DFT results

Task: estimate the RPBE//rev-vdW-DF2 result for the surface reaction CHNH_ads → CH_ads + NH_ads over Ru(10$\bar{1}$1) (remark: not checked against measurements).
Answer: Δ$_r$E for separately adsorbed species -1.04 eV

Q: What does r2SCAN give for a Ga atom (bonded to 4 O; 3.02 Å from the defect) at interstitial H (charge -1; as H on metal; nearest metals Ga at 1.7 Å, Zn at 1.7 Å, Ga at 2.5 Å, Zn at 2.7 Å and Ga at 3.0 Å) in amorphous multicomponent oxide with In, Ga and Zn cations in a mole ratio of 1:2:1 (remark: not checked against measurements; a learned potential made the glass; usually not the lowest form at this charge; includes a lasting rearrangement of the glass; without the cell's charged background, about 0.2 eV higher per unit of positive charge; with the core hole its sign may differ)?
A: The Ga 1s binding energy shift without final-state effects, relative to the Ga average in the defect-free film is 0.09 eV and the initial-state ΔBE(Ga 1s) vs. the same atom without the defect is 0.27 eV.